At the r2SCAN ΔSCF on r2SCAN+rVV10 geometries level, a C atom (bonded to 3 H and C; one of 6 alike) of intact adsorbed Mo(NtBu)2(NMe2)2 on hydroxylated monoclinic HfO2(-111) surface (2.3 terminal OH/nm², 2.3 bridging OH/nm²) (coverage 0.57 per nm²) (remark: not checked against measurements) shows a core-level C 1s binding-energy shift (relative to C bonded to 3 H and C in gaseous Mo(NtBu)2(NMe2)2) of -0.09 eV, an initial-state part of the C 1s shift (relative to C bonded to 3 H and C in gaseous Mo(NtBu)2(NMe2)2) of 0.69 eV and a final-state (screening) part of the C 1s shift (relative to C bonded to 3 H and C in gaseous Mo(NtBu)2(NMe2)2) of -0.78 eV. According to G0W0@ωB97X-D3(BJ)//ωB97X-D3(BJ), gaseous SiMe(OMe) (name: methoxo(methyl)silicon) has an ionization energy of occupied level 1, counted from the highest, degenerate levels grouped of 8.5 eV, an ionization energy of occupied level 2, counted from the highest, degenerate levels grouped of 11.5 eV, an ionization energy of occupied level 3, counted from the highest, degenerate levels grouped of 12.1 eV, an ionization energy of occupied level 4, counted from the highest, degenerate levels grouped of 13.2 eV, an ionization energy of occupied level 5, counted from the highest, degenerate levels grouped of 14.2 eV and an ionization energy of occupied level 6, counted from the highest, degenerate levels grouped of 15.7 eV. At the r2SCAN level, an O atom (bonded to 2 In and 1 Ga at 1.87 to 2.13 Å) in amorphous In-Ga oxide (In:Ga = 1:5) (defect-free, quenched sample 6) (remark: such values missed their lab check; a learned potential made the glass) shows a ¹⁷O quadrupole coupling C_Q (eQV_zz/h) of 4.80 MHz and a quadrupolar asymmetry of 0.78. According to PBEsol, Fe incorporated on the Ga sublattice (Fe_Ga) in alpha-gallia (charge +2, 3 unpaired electrons) has a Fe-O bond length (3 nearest O atoms) of 1.81 Å, a k_stretch(Fe–O) for the 3 nearest O atoms of 10.0 eV/Å², a Fe–O distance (4th to 6th nearest O atoms) of 1.95 Å and a k_stretch(Fe–O) for the 4th–6th nearest O of 3.8 eV/Å². At the r2SCAN level, Si-doped InGaZnO4 (R3m, 4% of Ga sites, 4.9×10²⁰ cm⁻³) (crystal with Ga and Zn in separate layers, periodic array of neutral dopants, at the undoped r2SCAN lattice, no spin-orbit coupling) (remark: the same calculation in HSE06 missed its lab check) shows a calculated change in the gap between the host-like VBM and CBM on doping of -0.009 eV. At the rev-vdW-DF2 level, a bilayer of GaSe-type Ga2SeTe (Te-Ga-Ga-Se from the bottom) on SnSe2 in AbC BccB stacking (sites lettered from the bottom, anions in capitals, strained to a common lattice) (remark: not checked against measurements; rough, as the gap is nearly or fully closed) shows a Δφ (electrostatic potential in vacuum, above minus below) of 141.2 mV, a wavenumber of the rigid-layer shear mode of 14.3 cm^-1 and a rigid-layer LBM frequency of 25.5 cm^-1. At the TASK on r2SCAN geometries level, C-doped GaP (F-43m, 7.7×10²⁰ cm⁻³, 3.12% of Ga sites substituted) (periodic array of neutral dopants, at the undoped r2SCAN lattice, no spin-orbit coupling) (remark: not checked against measurements) shows a total spin moment per impurity of 0.49 μB, a site-projected magnetic moment of C of 0.08 μB and a spin moment on the atoms adjacent to C of 0.11 μB. According to PBEsol on HSE06 geometries, the S–In complex (S_Ge–In_Ge) in Ge (germanium) (at the measured lattice, charge 0, spin 1/2, about C3v symmetry, nucleus: Ge with 4 Ge at 2.45 to 2.46 Å, 3.92 Å from the atom with the most spin, mean of 6 alike) (remark: the cell is far too small for this state; sensitive to the k-mesh) has a site spin magnetisation (Voronoi-cell integration) of 0.014 electrons. According to HISS, a Si dangling bond (backed by two Si and one Ge, a centre of the Pb family) near the interface of SiO2 on biaxially strained Si0.5Ge0.5(001) (in-plane lattice constant of Si) (0.9 Å into the Si0.5Ge0.5 from interface 1, total charge 0, reaction: Si-H + H2O → Si-OH + H2) (remark: one path at one site in one model; not checked against measurements) has a back-reaction barrier, Eb,rev of 2.02 eV. At the HSE06-D3(BJ)//r2SCAN+rVV10 level, the reaction O-SiH2(NEt2)* + H2O2 → O-SiH2(OOH)* + HNEt2 (co-reactant's ligand exchange; following O-H* + SiH2(NEt2)2 → O-SiH2(NEt2)* + HNEt2; the grafted Si is bonded to one O of the surface) on (101) surface of α-cristobalite SiO2 with 4.9 Q³ silanols per nm² (1.63 nm² cell) (remark: r2SCAN+rVV10 missed its lab check on barriers; other bonds change too) shows a highest minimum-to-saddle barrier of 0.52 eV, a transition-state energy relative to the separated reactants of -0.11 eV, a ΔE‡_rev, largest minimum-to-saddle increase of 0.91 eV and a largest energy rise from any state to any later state along the reaction coordinate, including product desorption of 0.80 eV. According to r2SCAN, the Y–N complex (Y_Hf–N_O) in ordered Hf0.5Zr0.5O2 [Pc] (an ordered alloy, in its lowest form at each charge) (remark: the supercell may bias an open shell's anisotropy; not checked against measurements) has a lowest principal value of the force dipole tensor at defect charge q = +3, Fermi level at the top of the valence band (positive when it dilates the crystal) of 14.7 eV, an intermediate principal component of the defect elastic dipole in charge state +3, Fermi energy at the valence-band maximum, positive for a defect that expands the host of 19.8 eV and an elastic dipole tensor, max. principal value (q = +3, EF at VBM, > 0 for expansion) of 24.3 eV. According to transition-state theory on r2SCAN+rVV10, a lone Rh adatom on an octahedrally coordinated (1T) ZrS2 monolayer (remark: this method missed its lab check on barriers) has a Γ_hop per path in the easiest direction at 25 °C of 0.0025 s⁻¹, a Γ_hop per path in the easiest direction at 100 °C of 2.8 s⁻¹, a Γ_hop per path in the easiest direction at 250 °C of 8700 s⁻¹ and a Γ_hop per path in the easiest direction at 400 °C of 740000 s⁻¹. At the r2SCAN on HSE06 geometries level, the Mg–C complex (Mg_B–C_N) in h-boron nitride [P6_3/mmc] (at the measured lattice, charge +1, spin 1/2, about Cs symmetry, nucleus: C with 2 B at 1.49 Å and 1 Mg at 2.10 Å, part of the defect, 2.69 Å from the atom with the most spin) (remark: in a test radical the isotropic part was over 25% off the all-electron value) shows an isotropic ¹³C hyperfine coupling constant of 25.4 MHz and an axial component b of the carbon-13 hyperfine tensor (A∥ = a + 2b) of -48.2 MHz. According to rev-vdW-DF2, an ordered monolayer of the alkyne C8H6 (R-C≡CH → RCC* + ½ H2, R = phenyl) on bare Ir(111) (5.24 molecules per nm², 2 per cell) (remark: not checked against measurements) has a substrate work function before coating of 5.78 eV. At the harmonic transition-state theory on RPBE//rev-vdW-DF2 level, the reaction Ni(CH2CCH2)(Cp)* → Ni(Cp)* + CH2CCH2* on Ni-terminated δ-Ni2Si(100) (axes b < a < c) (remark: an adsorbate's ring lies on the surface, and has nearly left its metal) shows a log10 of the forward rate constant in s⁻¹ at 200 °C of 9.3, a log10 of the forward rate constant in s⁻¹ at 300 °C of 9.9 and a log10 of the forward rate constant in s⁻¹ at 400 °C of 10.3. At the r2SCAN level, an N vacancy plus H close to the interface between Al2O3 and the (0001) face of GaN (4.1 Å into the GaN from interface 1, the Ga face, (0001), of GaN against Al2O3) (remark: one site in one model; the passivant doesn't stay bonded at the defect; the same calculation in HSE06 missed its lab check) shows a defect transition level (+2/0) above EV of GaN of 1.58 eV. At the PBEsol level, rutile TiO2 with 1 Ti replaced by Gd and 1 interstitial hydrogen in a supercell of 16 formula units (lowest arrangement found, stress-free, space group P1, the ideal rutile cell's axes a ≤ b) (remark: the same calculation in r2SCAN+rVV10 missed its lab check; the rutile cell can't hold a distortion that may lower it; the cell is polar, so this may be a frozen ferroelectric's response; undoped rutile TiO2 comes out much too soft) shows a soft-mode frequency ωs in the a direction of 48 cm^-1, a soft-mode frequency along the b axis of 48 cm^-1, a wavenumber of the soft transverse optical phonon polarised along c of 66 cm^-1, a Δε_soft/ε_ion along a of 0.13, a relative contribution of the soft mode to the lattice dielectric constant along b of 0.18 and a fraction of the c-axis ionic permittivity due to the soft mode of 0.25. At the HSE06 level, an oxygen vacancy (V_O) in the vicinity of the β-Ga2O3(-201)/amorphous Al2O3 interface (5.0 Å into the amorphous Al2O3 from interface 1, at a site bonded to 3 Al) (remark: one site in one model) shows a net spin moment, q = +2 of 0.00 μB and a nearest Al–Al spacing across the vacancy for q = +2 of 2.93 Å. According to ωB97M-V/SMD//B3LYP-D4, the Si-O acid-hydrolysis TS2 of the SiO2 cluster model Si(OH)2F-OSi(OH)3 with H3O⁺ in water (4 further explicit waters, etchant at 1 mol/L, associative path; at this point: H transfer) has a Si–O(leaving group) Wiberg bond index of 0.57, an intrinsic atomic orbital partial charge on the central silicon atom of 1.94 e and an IAO charge on the leaving O of -1.04 e. According to r2SCAN+rVV10, layered hexagonal AlN alloyed with Ga and Y (12.5% and 12.5% of the cation sublattice, respectively), flat layers imposed (stress-free, one quasi-random Al36Ga6Y6N48 cell) has a cell volume per cation of 21.51 Å^3 and an axial ratio c/a of 1.280. According to r2SCAN+rVV10, an O vacancy near the interface of a SiO2 layer on the polar faces of Al0.25Ga0.75N (5.9 Å into the amorphous SiO2 from interface 1, the metal face, (0001), of Al0.25Ga0.75N against SiO2, total charge 0, reaction: among the atoms of Si-Si + a free H atom, a step that forms Si-H) (remark: one path at one site in one model; a more direct path may be much lower; a doubtful saddle; no saddle lies above both ends; not checked against measurements) has a back-reaction barrier, Eb,rev of 3.07 eV. At the CCSD(T)//ωB97X-D3(BJ) level, gaseous BMe2(OCH2CF3) (name: dimethyl(2,2,2-trifluoroethoxy)borane) (remark: not checked against measurements) shows a vertical IE of 11.02 eV and an ionization energy (adiabatic) of 10.06 eV. At the r2SCAN+rVV10 level, Ba incorporated on the Bi sublattice (Ba_Bi) in rhombohedral dibismuth tritelluride [R-3m] shows a Bader charge of the Ba atom in charge state -1 of 1.35 e. At the ωB97M-V/C-PCM//B3LYP-D4 level, the aqueous cleavage of the Si-N bond of Si(NHSiH3)3-NH2 (a cluster model of silicon nitride) by NH2O⁻ (3 further explicit waters, etchant at 1 mol/L, associative path) (remark: this method missed its lab check) shows a relative free energy ΔG of the adduct INT3 at 25 °C with the separated reactants as reference of 24.6 kJ mol⁻¹ and a ΔG‡ of TS4 (Si–N bond scission) measured from the separated reactants at 25 °C of 22.2 kJ mol⁻¹. At the r2SCAN-D4//ωB97X-D3(BJ) level, the gas-phase ion-pair formation e⁻ + SeMe(tBu) → Se(tBu)⁻ + CH3⁺ + e⁻ (remark: not checked against measurements) shows a 0 K thermochemical limit for the reaction of 10.76 eV. According to r2SCAN, a suspended (100)-oriented film, 1.75 nm in thickness, of cubic CoSi (cobalt monosilicide) [P2_13] (32 atomic layers, both faces Co/Si-terminated and cut 0.87 Å above the next Co/Si layer, with 5.2 F atoms/nm² adsorbed in an ordered layer on the top face) (remark: magnetic here, unlike the bulk, perhaps spuriously; functionals differ widely on its moments) has a highest atom-resolved magnetic moment of 0.84 μB, a minimum atomic magnetic moment m_min (negative when opposite to the largest moment) of -0.18 μB and a signed sum of atomic magnetic moments in the 33-atom cell of 3.05 μB. At the ωB97M-V//ωB97X-D3(BJ) level, the reaction of TiBr2Cl2 with HCl to form TiBrCl3 and HBr in the gas phase (remark: this method missed its lab check on transition metals' reaction enthalpies) shows an enthalpy change of the reaction at 298 K of -1.3 kJ mol⁻¹, a reaction free energy ΔG at 100 °C and 1 bar of -1.1 kJ mol⁻¹, a reaction free energy ΔG at 200 °C and 1 bar of -1.3 kJ mol⁻¹, a reaction free energy ΔG at 300 °C and 1 bar of -1.5 kJ mol⁻¹ and a reaction free energy ΔG at 400 °C and 1 bar of -1.7 kJ mol⁻¹. According to r2SCAN molecular dynamics, one impact of a neutral 25 eV Ar atom on one-layer-thick 2D WSe2 (incident along the normal, on a line that passes 1.12 Å from Se at the top and 1.16 Å from W 1.7 Å below the top, slab at 0 K, depths below the host's highest atom, negative above it) (remark: one trajectory, not a mean) has a r(projectile–nearest atom) at t = 1.2 fs of 3.84 Å, a r(projectile–nearest atom) at t = 7.1 fs of 3.22 Å, a r(projectile–nearest atom) at t = 13 fs of 2.63 Å, a r(projectile–nearest atom) at t = 19.2 fs of 2.08 Å, a r(projectile–nearest atom) at t = 26.4 fs of 1.74 Å and a r(projectile–nearest atom) at t = 39.6 fs of 1.84 Å. According to r2SCAN on r2SCAN+rVV10 geometries, a surface Al atom (bonded to 9 Al, and to B of the adsorbate; level with the adsorbate-free surface's top heavy atom; one of 2 alike) beside the adsorbed product of the step BCl3 → BCl2* + Cl* on bare Al(111) (coverage 0.91 per nm²) (remark: the product may have lower forms) has a Bader charge on Al in the ground state of 0.55 e and a net Bader charge of the core-ionized aluminum atom, core-hole charge included of -1.04 e. According to PBEsol, a 4-atom Sn cluster adsorbed on H-passivated Si(100)-2×1, one H bonded to every dimer atom (unreacted with the surface) (remark: the same calculation in r2SCAN+rVV10 missed its lab check; rests on an intact structure that is metastable against reacting with the surface) has an energy change on going from the flat-lying to the heaped or upright form of -0.20 eV. At the rev-vdW-DF2 level, a lone Mg adatom on an octahedrally coordinated (1T) HfS2 monolayer (remark: the same calculation in r2SCAN+rVV10 missed its lab check on metal adatoms) shows an adatom adsorption energy, E_ads = E(slab+atom) − E(slab) − E(atom) of -1.341 eV. According to ωB97M-V//ωB97X-D3(BJ), the gas-phase dissociation Sc(tBu)Cl2⁻ → ScCl2 + tBu⁻ (remark: not checked against measurements; unsure, as CCSD(T) disagrees) has a D(0 K) of 3.94 eV.